Calculated properties

Compound	Space group	Case	Method	Remark	Result
Ta4N5	I4/m	dissolved Pt, rich limits set by the pure elements or spontaneous vacancies, ignoring other compounds	r2SCAN meta-GGA	not checked against measurements	activation energy for interstitial diffusion at equilibrium under Ta-rich conditions, referenced to the most stable site 7.15 eV; activation energy for interstitial diffusion at equilibrium under N-rich conditions, referenced to the most stable site 5.58 eV
RhSi	Pnma	dissolved Nb, rich limits set by the pure elements or spontaneous vacancies, ignoring other compounds	RPBE on r²SCAN geometries	not checked against measurements	activation energy for interstitial diffusion at equilibrium under Rh-rich conditions, referenced to the most stable site 3.93 eV; activation energy for interstitial diffusion at equilibrium under Si-rich conditions, referenced to the most stable site 4.38 eV
hexagonal NbSi2	P6_222	Sb in solid solution, element-rich limits at μ_i = μ_i(pure element) or where a vacancy formation energy reaches zero, other compounds neglected	RPBE on r²SCAN geometries	not checked against measurements	activation energy for interstitial diffusion at equilibrium under Nb-rich conditions, referenced to the most stable site 6.00 eV; activation energy for interstitial diffusion at equilibrium under Si-rich conditions, referenced to the most stable site 5.21 eV
hexagonal NbN	P-6m2	Sb in solid solution, element-rich limits at μ_i = μ_i(pure element) or where a vacancy formation energy reaches zero, other compounds neglected	RPBE on r²SCAN geometries	not checked against measurements; this route is in doubt	activation energy for interstitial diffusion at equilibrium under Nb-rich conditions, referenced to the most stable site 11.14 eV; activation energy for interstitial diffusion at equilibrium under N-rich conditions, referenced to the most stable site 13.05 eV